{"formula": "inverse spinel zinc orthostannate", "sg": "P4_122", "case": "Mo incorporated on the Zn sublattice, on the 4a site with 6 O neighbours at a mean 2.13 Å, with the pure elements as reservoirs", "xc": "HSE", "remark": "a lower state may be missing; a hybrid suits this metal reservoir poorly; not checked against measurements", "defect formation enthalpy with the Fermi energy at midgap [eV]": -1.37, "q minimizing the formation energy E_f(q) at E_F = E_g/2 above the VBM [e]": 2, "formation energy in the +4 charge state with the Fermi level at the valence band maximum [eV]": -6.71, "formation energy in the +3 charge state with the Fermi level at the valence band maximum [eV]": -6.11, "formation energy in the +2 charge state with the Fermi level at the valence band maximum [eV]": -4.68, "formation energy in the +1 charge state with the Fermi level at the valence band maximum [eV]": -2.40}
{"formula": "GaN (space group P63mc) doped with 1.2×10²¹ cm⁻³ Zr (2.78% of the Ga sublattice)", "case": "periodic array of neutral dopants, at the undoped r2SCAN lattice, no spin-orbit coupling", "xc": "TASK on r2SCAN geometries", "remark": "the same calculation in HSE06 missed its lab check", "optical effective mass for E ∥ c (pure host, rigid bands, equal electron count) [mₑ]": 0.409, "optical effective mass for E ⊥ c (pure host, rigid bands, equal electron count) [mₑ]": 0.465}
{"formula": "oxidative addition CoCl2(g) + H2O(g) → CoH(OH)Cl2(g)", "xc": "r2SCAN-D4 on a saddle from the learned potential OrbMol-v2", "remark": "not checked against measurements; DFT didn't confirm this saddle", "transition-state electronic energy relative to the separated reactants (quartet path) [kJ/mol]": 150.8}
{"formula": "CH_Se substitutional complex in monolayer 1T-ZrSe2 without substrate", "xc": "HSE", "remark": "such values missed their lab check", "(+/−) CTL above the VBM [eV]": 0.25, "(+/−) CTL below the CBM [eV]": 0.95, "ε(+1/-1) vs. vacuum [eV]": -5.93}
{"formula": "titanium carbide", "sg": "Fm-3m", "case": "Sb interstitial", "xc": "r²SCAN", "remark": "not checked against measurements; it pushes an atom of C off its site", "E_sol(Sb) vs. bulk Sb [eV]": 9.60}
{"formula": "amorphous 3:1:1 indium-gallium-zinc oxide", "case": "nearest metal to an H on metal at an O vacancy holding one H (charge -1; with two electrons trapped on metals)", "xc": "r²SCAN", "remark": "such values missed their lab check; a learned potential made the glass; most sites may ionize in a larger cell; some sites aren't minima in HSE06; some sites include a lasting rearrangement of the glass; most sites are probably less stable than at charge +1", "absolute ⁶⁷Zn C_Q (mean of 14 sites where that metal is Zn) [MHz]": 18.3, "smallest magnitude of C_Q = e²qQ/h for ⁶⁷Zn among 14 sites where the species is Zn [MHz]": 5.9, "14-site maximum of the magnitude of C_Q = eQV_zz/h for Zn-67 where the atom in question is Zn [MHz]": 27.4, "spread (1 s.d.) in the absolute value of the nuclear quadrupole coupling constant C_Q of ⁶⁷Zn among 14 sites where the atom is zinc [MHz]": 6.0, "size of the quadrupole coupling C_Q of ⁶⁷Zn, mean over the 9 sites where it's bonded to 3 O and 1 H [MHz]": 17.2, "size of the quadrupole coupling C_Q of ⁶⁷Zn, mean over the 4 sites where it's bonded to 4 O and 1 H [MHz]": 23.2}
{"formula": "H-covered 4H-SiC(11-20)", "case": "reaction Cl(g) + H* → HCl(g) (abstraction by a radical) at a surface Si atom, 1.07 nm² cell", "xc": "RPBE//r2SCAN+rVV10", "remark": "r2SCAN+rVV10 missed its lab check on barriers; a barrierless path may exist; a lower path may exist; other bonds change too", "reaction barrier referenced to the starting point of the path [eV]": 0.41, "ΔE‡ measured from the infinitely separated reactants [eV]": -0.22, "reverse barrier from the adsorbed products [eV]": 0.67, "overall kinetic barrier for reaction and desorption (largest cumulative climb between any state and a later one) [eV]": 0.41}
{"formula": "MoCl5 adsorption on fluorinated bixbyite Y2O3(111), bridging F coverage 3.1 nm⁻²", "case": "coverage 0.52 per nm², intact", "xc": "HSE06-D3//r2SCAN+rVV10", "remark": "not checked against measurements", "ΔE_ads (negative means binding) [eV]": -3.53}
{"formula": "SiO2 on 4H-SiC(0001) and (000-1)", "case": "Si atom (bonded to 3 C at 1.80 to 1.81 Å; 2.4 Å from the defect's centre; 3.6 Å into the 4H-SiC from the interface at the Si face (0001) of 4H-SiC) at a C vacancy (charge +2; 1.3 Å into the 4H-SiC from the interface at the Si face (0001) of 4H-SiC) in a stack", "xc": "HSE06 ΔSCF", "remark": "atoms' shifts narrowly missed their lab check; one small model of the interface; atoms move off their sites; the frozen core made Si's shifts 12% too large in test molecules", "change in the same atom's Si 2p binding energy on introducing the defect [eV]": 1.74}
{"formula": "rutile germanium dioxide", "case": "As–vacancy defect pair (As_Ge–V_O), charge 0, spin 1/2, about Cs symmetry, nucleus: O with 3 Ge at 1.85 to 1.94 Å, 1.94 Å from the atom with the most spin", "xc": "r2SCAN on HSE06 geometries", "remark": "this charge is never the stable one; in a test radical the isotropic part was over 25% off the all-electron value", "isotropic ¹⁷O hyperfine constant A_iso [MHz]": -76.8, "anisotropic part b of the ¹⁷O hyperfine interaction (A∥ = a_iso + 2b) [MHz]": -10.2}
{"formula": "clean Ge(100)-p(2×2) with buckled dimers", "case": "Cl atom (bonded to B; one of 2 alike) of intact adsorbed BCl3, coverage 0.78 per nm²", "xc": "HSE06 ΔSCF on r2SCAN+rVV10 geometries", "remark": "not checked against measurements; partly dissociated, with a bond stretched by over 18%; at best metastable, as a reacted form is lower", "E_B(Cl 2p3/2) − E_B(Cl 2p3/2, Cl bonded to B in BCl3 gas) [eV]": -3.04}
{"formula": "gas-phase reaction MoO2(acac)2 + SiH3NHSiH3 → MoO(N(SiH3)2)(acac)2(OH)", "case": "second reactant: a molecular model of an imide bridge; surface modeled: silicon nitride; acac: acetylacetonate", "xc": "ωB97X-D3(BJ)", "Mo Hirshfeld charge (first reactant) [e]": 0.93, "R_H–N (reacting bond in reactant 2) [Å]": 1.01, "Mayer's bond order for the reacting hydrogen-nitrogen bond in the second-listed reactant": 0.91}
{"formula": "Al(CH3)2Cl* → Al(CH3)2* + Cl* on F-precovered Al/Rh-terminated RhAl(110) (11.9 F/nm²)", "case": "1.01 nm² cell", "xc": "rev-vdW-DF2", "remark": "this method missed its lab check on clean surfaces' barriers; the surface itself rearranges; the layer rearranges into a higher form than its reference, and a lower one may exist; an adsorbed state may be short-lived; it may split as it lands; the layer has a lower arrangement that the search missed; may include a further rebuilding of the surface", "E_TS − E_IS, with the adsorbed reactant as initial state [eV]": 0.18}
{"formula": "rock salt-type Al0.75Sc0.25N:Mg,Si (2.08% Mg, 2.08% Si, relative to all cations)", "case": "stress-free, one quasi-random Al34Sc12SiMgN48 cell", "xc": "GGA-PBEsol", "remark": "not checked against measurements", "a lattice parameter [Å]": 4.173}
{"formula": "β-Si3N4", "sg": "P63/m", "case": "Al on Si's site next to Mg on Si's site, in its lowest form at each charge", "xc": "HSE", "remark": "the pair may not be bound; the supercell may bias an open shell's anisotropy; not checked against measurements", "Fermi level above E_V at which the stable charge state changes between -1 and -2, for a hydrostatic volume change of -1.5% [eV]": 1.500, "Fermi level above E_V at which the stable charge state changes between -1 and -2, for a hydrostatic volume change of +1.5% [eV]": 1.317, "defect level E(-1/-2) − E_v, (001) biaxial strain of -2% [eV]": 1.387, "defect level E(-1/-2) − E_v, (001) biaxial strain of +2% [eV]": 1.491, "ε(-1/-2) − E_VBM for the lowest-energy orientation under [100] uniaxial stress at -1% strain [eV]": 1.384, "ε(-1/-2) − E_VBM for the lowest-energy orientation under [100] uniaxial stress at +1% strain [eV]": 1.411}
{"formula": "(110) surface of ZnF2 with one extra ZnF2 unit", "case": "ligand transfer F* + TiCl4 → Cl* + TiFCl3, which hands Cl to the added Zn atom (originally bonded to 5 F), 1.65 nm² cell", "xc": "HSE06-D3(BJ)//r2SCAN+rVV10", "remark": "not checked against measurements", "adsorption energy before reaction (negative if bound) [eV]": -1.74, "reaction energy before product desorption, relative to the separated reactants [eV]": -1.37, "reaction energy ΔE = E(separated products) − E(separated reactants), lowest-energy surface structure found [eV]": -0.67}
{"formula": "diamond cubic silicon", "case": "Rh interstitial, charge +1, spin 1, about Td symmetry, nucleus: Si with 4 Si at 2.33 to 2.40 Å and 1 Rh at 2.48 Å, 2.48 Å from the atom with the most spin, mean of 4 alike", "xc": "PBEsol on HSE06 geometries", "remark": "not a gapped ground state in this method; the isotropic part lacks core polarization", "A_iso(²⁹Si) [MHz]": -4.58, "axial component b of the ²⁹Si hyperfine tensor (A∥ = a + 2b) [MHz]": 2.43}
{"formula": "h-BN-like Al0.75Sc0.25N with 6.25% Zr and 2.08% compensating vacancies on the cation sublattice, constrained to be planar", "case": "clamped to the wurtzite phase's (0001) plane at 0% biaxial strain, one quasi-random Al32Sc12Zr3N48 cell", "xc": "r2SCAN+rVV10", "effective coordination number (ECN) of Al": 3.6, "average bond distance of Al to its bonded neighbors [Å]": 1.864, "effective coordination number (ECN) of Sc": 4.3, "average bond distance of Sc to its bonded neighbors [Å]": 2.053, "effective coordination number (ECN) of Zr": 4.5, "average bond distance of Zr to its bonded neighbors [Å]": 2.053}
{"formula": "O vacancy near the interface of a nitrogen-treated SiO2 layer on Si(110)", "case": "3.4 Å into the amorphous SiO2 from interface 1, at a site bonded to 2 Si", "xc": "HSE", "remark": "one site in one model; one charge is only metastable; this method missed its lab check", "Fermi level above the amorphous SiO2 VBM at which charge states +1 and 0 have equal formation energy [eV]": 2.08, "thermodynamic transition level (+1/0), energy below the conduction band minimum of amorphous SiO2 [eV]": 5.39}
{"formula": "the reaction AlH(CH3)2* → AlH(CH3)* + CH3* on Al-terminated γ-TiAl(110) precovered with 17.5 Al per nm²", "case": "1.37 nm² cell", "xc": "r2SCAN+rVV10//rev-vdW-DF2", "remark": "the same calculation in rev-vdW-DF2 missed its lab check on clean surfaces' barriers; the barrier may be far too high, as the top wasn't joined to the reactant; no saddle, as the path falls straight to the products; the slab's lower magnetic state isn't used", "peak energy of the proposed pathway relative to the adsorbed products at infinite separation [eV]": 0.29, "highest energy on the proposed pathway, relative to the vapor-phase reactant [eV]": -1.21}
{"formula": "alpha-tellurium dioxide", "sg": "P4_12_12", "case": "Pd interstitial", "xc": "r2SCAN with HSE06 band edges", "remark": "a lower state may be missing", "E_ZPL (hole capture, initial charge 0) [eV]": 2.16, "reorganization energy for hole capture by the q = 0 defect [eV]": 1.12, "average phonon energy for hole capture in charge state 0 [meV]": 33, "classical barrier for nonradiative hole capture in charge state 0 [eV]": 0.25, "emission linewidth at 300 K for hole capture by the 0 charge state [eV]": 0.60}
{"formula": "bare Ru(0001)", "case": "band of the bend of CH bonded to two C and Ru (mixed with the C-C stretch of CH3 bonded to C; the 2nd highest in wavenumber of 4 such; 2 modes per cell) at the reacting site after the step Cu(acac)2 → Cu(acac)* + acac*, 1.0 nm² cell", "xc": "r2SCAN+rVV10", "remark": "such values missed their lab check in r2SCAN+rVV10; the product may have lower forms", "minimum harmonic wavenumber among the band's modes [cm^-1]": 1155, "ω_harm (highest mode of the band) [cm^-1]": 1170}
{"formula": "La- and Mo-codoped o-ZrO2 (Pca2₁), La at 12.5% and Mo at 6.25% of the cation sublattice", "case": "stress-free, one quasi-random Zr26La4Mo2O64 cell", "xc": "r2SCAN+rVV10", "remark": "not checked against measurements", "a lattice parameter [Å]": 5.355, "b-axis lattice parameter [Å]": 5.145, "lattice parameter c [Å]": 5.158}
{"formula": "nickel monosilicide", "sg": "Pnma", "case": "As–As solute pair (both atoms on Si lattice sites), MnP type structure, 96-site supercell, 3.77 Å apart, on lattice sites 3.80 Å apart, sharing 2 host neighbours", "xc": "r²SCAN", "relaxation volume difference ΔΩ_rel (pair minus sum of isolated defects) [Å³]": 0.1, "max. displacement of a matrix atom [Å]": 0.08, "net Bader charge of arsenic [e]": -0.13, "nearest As–Ni separation [Å]": 2.30, "off-center displacement of As [Å]": 0.02}
{"formula": "first-order saddle point on the gas-phase potential energy surface for Si(OCH3)3(CH2CH2CH3) + Si(OH)(OSiH3)3 → Si(OH)(OCH3)2(CH2CH2CH3) + Si(OCH3)(OSiH3)3", "case": "singlet path, step 1 of 2; second reactant: a molecular model of a lone silanol; surface modeled: silica", "xc": "ωB97X-D3(BJ)", "imaginary frequency ν‡ (absolute value) [cm^-1]": 66, "net charge of the first reactant fragment from Hirshfeld population analysis [e]": 0.11}
{"formula": "amorphous phase of SnO2", "case": "one N2 molecule, at one cell's bottleneck, in a ring of 6 Sn and 6 O atoms, centred 1.28 Å from the nearest atom of the undisturbed glass, closest contact N to O 2.17 Å", "xc": "rev-vdW-DF2 on r2SCAN+rVV10 geometries", "remark": "not checked against measurements; a learned potential made the glass; bonds of the glass change; for the intact gas, which may also react with the glass; a lower path may be missing", "activation energy for permeation, from the gas phase to the top of the easiest path through the glass [eV]": 4.90, "migration barrier from the lowest-energy site to the highest saddle point on the most favorable path through the glass [eV]": 2.72}
{"formula": "3C-SiC", "sg": "F-43m", "case": "Co on C's site, charge +2, 1 unpaired electron, Co relaxed off the site, like an interstitial beside a vacancy, no free-carrier scattering, 1e20 defects/cm³", "xc": "PBEsol (partly with r2SCAN force constants) + T-matrix and Boltzmann transport", "remark": "the same calculation in r2SCAN missed its lab check on dopants that give free carriers; leaves out scattering by the defect's spin or reorientation; may not be converged in the phonon mesh; from a small supercell, whose images affect the defect strongly; the force constants are rough; sensitive to a small gap between the defect's levels", "lattice thermal conductivity at 300 K with defect scattering from the mass difference only [W/(m K)]": 249}
{"formula": "the gas-phase protolysis GeH2I2 + HI → GeHI3 + H2", "xc": "r2SCAN-D4//ωB97X-D3(BJ)", "remark": "the same calculation in ωB97M-V missed its lab check on activation energies", "activation enthalpy ΔH‡ at 298 K for the singlet pathway from isolated reactants [kJ mol⁻¹]": 141.5}
{"formula": "ordered In0.5Al0.5P", "sg": "P-4m2", "case": "Sr incorporated on the In sublattice", "xc": "HSE", "remark": "not checked against measurements", "lowest value of q among the stable charge states [e]": -1}
{"formula": "formation of cyclo[C(CHCH2)CH(O)CHCHCH]* and H* from cyclo[C(CHCH3)CH(O)CHCHCH]* on the Rh(100) facet", "xc": "harmonic transition-state theory on rev-vdW-DF2", "remark": "this method missed its lab check on barriers", "log₁₀ of the forward rate constant k_f (s⁻¹) at 200 °C": 10.0, "log₁₀ of the forward rate constant k_f (s⁻¹) at 300 °C": 10.4, "log₁₀ of the forward rate constant k_f (s⁻¹) at 400 °C": 10.8, "log10 of the site-normalized backward rate constant in s⁻¹ at unit coverages, 300 °C": 6.5}
{"formula": "reaction Al(CH3)Cl* → Al(CH3)* + Cl* on Al-terminated D023-ZrAl3(110)", "xc": "RPBE//rev-vdW-DF2", "remark": "this method puts whole depositions too far uphill", "ΔE_rxn (species adsorbed separately) [eV]": -0.10}
{"formula": "reaction MoCl4* + SiCl3* → MoCl3* + SiCl4* on Mo/Si-terminated tetragonal MoSi2(110)", "xc": "r2SCAN+rVV10//rev-vdW-DF2", "remark": "this method puts whole depositions too far uphill", "ΔE_rxn (species adsorbed separately) [eV]": 0.80}